DFT results

- tin mercury selenide Sn₃HgSe₄ (R3̄m): MACE-MPA-0 (machine-learned potential) (remark: without LO-TO splitting) highest phonon wavenumber at q = 0 (without LO–TO splitting) 143 cm-1
- CdHgSeTe (R3m): CHGNet 0.3.0 (machine-learned potential) (remark: without LO-TO splitting) highest phonon wavenumber at q = 0 (without LO–TO splitting) 130 cm-1